| Crystal | Space group | Theory | Formation energy from the elements [eV atom⁻¹] |
|---|---|---|---|
| Co₄Ni₁₅Pt | P4/mmm | r2SCAN meta-GGA | 0.0 |
| Pt2CuZn | Cmmm | r2SCAN meta-GGA | -0.4 |
| C₈H₁₆O₅Sn | C2/c | r2SCAN+rVV10 | -0.5 |
| AuNbV | Fmm2 | r2SCAN meta-GGA | -0.1 |
| YScZn2 | P4/mmm | r2SCAN meta-GGA | -0.4 |
| Ca₂MgSr | P4mm | r2SCAN meta-GGA | 0.0 |
| CuO₆RuSr₂ | Cm | r2SCAN meta-GGA | -1.9 |
| GaMg₂₃Y₆ | Fm3̄m | r2SCAN meta-GGA | -0.1 |